Computed values

DFT (r2SCAN) gives La3Zn2In in P4/mmm a reflectance (450 nm) of 60 %, a reflectance (550 nm) of 63 %, a reflectance (633 nm) of 57 % and a reflectance (650 nm) of 57 %.